Simulation summary

isolated neutral As–Bi atom pair, lowest electronic state found, head-on collision, vs. center-of-mass energy by scalar-relativistic LDA (remark: not checked against measurements; lacks spin-orbit coupling, which matters here) -> minimum approach distance at an energy of 1 eV 1.847 Å, minimum approach distance at an energy of 3 eV 1.787 Å, minimum approach distance at an energy of 10 eV 1.650 Å, minimum approach distance at an energy of 30 eV 1.450 Å, minimum approach distance at an energy of 100 eV 1.185 Å
isolated neutral K–Ca atom pair, lowest electronic state found, head-on collision, vs. center-of-mass energy by scalar-relativistic ωB97M-V (remark: not checked against measurements) -> minimum approach distance at an energy of 1000 eV 0.4739 Å, minimum approach distance at an energy of 3000 eV 0.308 Å
isolated neutral Na–Tl atom pair, lowest electronic state found, head-on collision, vs. center-of-mass energy by scalar-relativistic LDA (remark: not checked against measurements) -> minimum approach distance at an energy of 300 eV 0.782 Å, minimum approach distance at an energy of 1000 eV 0.550 Å, minimum approach distance at an energy of 3000 eV 0.3783 Å
isolated neutral Cl–Tc atom pair, lowest electronic state found, head-on collision, vs. center-of-mass energy by scalar-relativistic MP2 (remark: not checked against measurements) -> minimum approach distance at an energy of 1000 eV 0.551 Å, minimum approach distance at an energy of 3000 eV 0.377 Å
isolated neutral N–O atom pair, lowest electronic state found, head-on collision, vs. center-of-mass energy by scalar-relativistic MP2 (remark: not checked against measurements) -> minimum approach distance at an energy of 1 eV 0.879 Å, minimum approach distance at an energy of 3 eV 0.856 Å, minimum approach distance at an energy of 10 eV 0.797 Å, minimum approach distance at an energy of 30 eV 0.697 Å, minimum approach distance at an energy of 100 eV 0.551 Å, minimum approach distance at an energy of 300 eV 0.4018 Å
isolated neutral K–In atom pair, lowest electronic state found, head-on collision, vs. center-of-mass energy by scalar-relativistic Hartree-Fock (remark: not checked against measurements) -> minimum approach distance at an energy of 1000 eV 0.597 Å, minimum approach distance at an energy of 3000 eV 0.4035 Å
an isolated pair of neutral Se and Au atoms, lowest electronic state found, head-on collision, by centre-of-mass energy by scalar-relativistic MP2 (remark: not checked against measurements) -> minimum approach distance at an energy of 1000 eV 0.692 Å, minimum approach distance at an energy of 3000 eV 0.509 Å
isolated neutral Rb–Hg atom pair, lowest electronic state found, head-on collision, vs. center-of-mass energy by scalar-relativistic r2SCAN (remark: not checked against measurements) -> minimum approach distance at an energy of 1000 eV 0.719 Å, minimum approach distance at an energy of 3000 eV 0.523 Å
isolated neutral Cd–Ba atom pair, lowest electronic state found, head-on collision, vs. center-of-mass energy by scalar-relativistic r2SCAN (remark: not checked against measurements) -> minimum approach distance at an energy of 1 eV 2.630 Å, minimum approach distance at an energy of 3 eV 2.281 Å, minimum approach distance at an energy of 10 eV 1.903 Å, minimum approach distance at an energy of 30 eV 1.578 Å, minimum approach distance at an energy of 100 eV 1.253 Å, minimum approach distance at an energy of 300 eV 0.996 Å
isolated neutral Ne–S atom pair, lowest electronic state found, head-on collision, vs. center-of-mass energy by scalar-relativistic Hartree-Fock (remark: not checked against measurements) -> minimum approach distance at an energy of 1000 eV 0.3585 Å, minimum approach distance at an energy of 3000 eV 0.2202 Å
isolated neutral Cl–Lu atom pair, lowest electronic state found, head-on collision, vs. center-of-mass energy by scalar-relativistic Hartree-Fock (remark: not checked against measurements) -> minimum approach distance at an energy of 1 eV 1.809 Å, minimum approach distance at an energy of 3 eV 1.744 Å, minimum approach distance at an energy of 10 eV 1.593 Å, minimum approach distance at an energy of 30 eV 1.368 Å, minimum approach distance at an energy of 100 eV 1.066 Å, minimum approach distance at an energy of 300 eV 0.820 Å
an isolated pair of neutral S and Co atoms, lowest electronic state found, head-on collision, by centre-of-mass energy by scalar-relativistic ωB97M-V (remark: not checked against measurements) -> minimum approach distance at an energy of 1000 eV 0.4704 Å, minimum approach distance at an energy of 3000 eV 0.3152 Å